Calculated properties

Compound, Case, Functional, Remark, ⟨d⟩ of the stretching bonds [Å], Cartesian force constant of the bonded pair projected onto the bond axis [eV/Å²]
hydroxylated α-Al₂O₃(0001) with a bridging OH density of 15.3 nm⁻², "band of the Si-H stretch of SiH2 bonded to Cl and O (2 modes per cell) at the reacting site after the step O-H* + SiH2Cl2 → O-SiH2Cl* + HCl, 1.4 nm² cell", r2SCAN+rVV10, the product may have lower forms, 1.477, 16.8
β-Si₃N₄(0001) surface terminated with 6.0 NH₂ and 6.0 NH per nm², "band of the Mo-F stretch of F bonded to Mo (2 modes per cell) at the reacting site after the step N-MoF5* + N2H4 → N-MoF4(NHNH2)* + HF (earlier: MoF6 binds at N-H and loses F as HF; one surface proton had also moved), 1.5 nm² cell", r2SCAN+rVV10, the product may have lower forms, 1.946, 13.7